First-principles data

MEAM (force field) gives TiV5 (C2/m) a B_0 of 149 GPa.
PET-OMat-S (machine-learned potential) gives CaCl2I4RbV (C2) a B_0 of 11 GPa.
DFT-PBEsol predicts that As3GaIn4P2 (C2) has a B_0 of 63 GPa.
MACE-MPA-0 (machine-learned potential) predicts that Rb3TcO4 (I-42m) has a B_0 of 27 GPa.
PET-MAD-S 1.6 (machine-learned potential) gives Ca2RaSb2 (P-3m1) a B_0 of 32 GPa.
DFT-PBEsol gives HfP2Sc2 (P4/mbm) a B_0 of 116 GPa.
DFT-PBEsol gives Ru6Al5P (Immm) a B_0 of 230 GPa.
DFT-PBEsol predicts that GaIn5P3Sb3 (Pmm2) has a B_0 of 54 GPa.
DFT-PBEsol predicts that Al5As3PSb (Cm) has a B_0 of 70 GPa.
PET-OMAD-S (machine-learned potential) predicts that Hf5TaC6 (C2/m) has a B_0 of 243 GPa.
PET-OMat-S (machine-learned potential) predicts that AlFe3Nb2 (P6_3/mmc) has a B_0 of 181 GPa.
SevenNet-l3i5 (machine-learned potential) gives AlNb2W12 (I4/m) a B_0 of 283 GPa.
PET-OMat-S (machine-learned potential) gives AgCa4Pd3Zn2 (C2) a B_0 of 54 GPa.
PET-OMat-S (machine-learned potential) gives Li3TaNb2Co3Al3 (Cc) a B_0 of 122 GPa.
MACE-MPA-0 (machine-learned potential) gives Cu3ScY2 (P4/mmm) a B_0 of 72 GPa.
DFT-PBEsol gives Co2Si3V (R3m) a B_0 of 197 GPa.
hybrid DFT (HSE06) predicts that LaSi (Cmcm) has a B_0 of 70 GPa.
DFT-PBEsol gives In5NP2Sb2 (R3m) a B_0 of 57 GPa.
MACE-MPA-0 (machine-learned potential) predicts that AuCIrY2 (P4/mmm) has a B_0 of 113 GPa.
PET-OMAD-S (machine-learned potential) predicts that CaIn2LaRh4 (P-6m2) has a B_0 of 79 GPa.
r2SCAN+D3(BJ) predicts that AsPTe3 (C2/m) has a B_0 of 35 GPa.
DFT (r2SCAN) gives Ag8LaTe6 (R-3) a B_0 of 25 GPa.
PET-MAD-S 1.6 (machine-learned potential) predicts that AlAuLa (Imm2) has a B_0 of 63 GPa.
PET-OMat-S (machine-learned potential) predicts that B3Ir2 (P6_3/mmc) has a B_0 of 275 GPa.
DFT-PBEsol gives N4RuTiZr2 (P2_1/m) a B_0 of 286 GPa.
PET-MAD-S 1.6 (machine-learned potential) gives Pd5Pt3Si (Imm2) a B_0 of 176 GPa.
DFT (r2SCAN) gives CoNi4Cu (P4/mmm) a B_0 of 210 GPa.
DFT-PBEsol predicts that Ag2GaGeInO6 (C2) has a B_0 of 107 GPa.
DFT-PBEsol predicts that Ag2F8Rh (C2/m) has a B_0 of 36 GPa.
MACE-MPA-0 (machine-learned potential) predicts that MoNb8V2 (C2/m) has a B_0 of 176 GPa.
DFT-PBEsol predicts that Hf3Zn2 (P4/mmm) has a B_0 of 123 GPa.
DFT-PBEsol predicts that FeMg4Rh5 (P4/mmm) has a B_0 of 141 GPa.